Calculated properties

Within LDA on r²SCAN+rVV10 geometries, Pmn21-HfO2 (polar orthorhombic) as a freestanding (011) slab 5 cation layers thick (Miller indices referred to a 3.4 × 5.1 × 3.8 Å cell, NH substituted for O, 2 per 43 Å² surface cell on each side) (remark: not checked against measurements; it may have no barrier to the lower form; sensitive to the arrangement of H; only metastable) is found to have a vacuum level at the polarization's positive face minus that at its negative face of -1.95 eV.
a slab model of the orthorhombic Pca21 Hf0.5Zr0.5O2 (101) surface (free-standing, 7 cation layers) (spontaneous polarization along c, Hf/Zr/Hf/Zr plane sequence, bare slab) was studied in LDA on r²SCAN+rVV10 geometries (remark: not checked against measurements; it may have no barrier to the lower form; only metastable), where its vacuum level at the polarization's positive face minus that at its negative face equals -1.76 eV.
a freestanding ZnO thin film with (0001) orientation and 10 cation layers derived from the wurtzite structure (P63mc) (2×2 supercell, 2 OH⁻ adsorbed on the positive surface and as many H⁺ on the negative surface per 36 Å² cell) was studied in r²SCAN+rVV10 (remark: not checked against measurements; sensitive to the arrangement of H), where its vacuum level at the polarization's positive face minus that at its negative face equals -0.07 eV.
Within PBEsol on r²SCAN+rVV10 geometries, a slab model of the orthorhombic Pca21 ZrO2 (101) surface (free-standing, 8 cation layers) (polar c direction, ε_∥ = +1.5% (biaxial), both faces bare) (remark: not checked against measurements; it may have no barrier to the lower form; only metastable) is found to have a vacuum level at the polarization's positive face minus that at its negative face of -1.06 eV.